* clean Mo(110), HfCl4 adsorbed, in-plane cell area 1.12 nm²: r2SCAN+rVV10 closest Hf···Mo contact, Hf of the molecule to Mo of the surface 2.73 Å, closest Cl···Mo contact, Cl of the molecule to Mo of the surface 2.55 Å, maximum adsorption-induced Hf–Cl bond stretching in the molecule 17 %, Bader charge of the adsorbate -1.01 e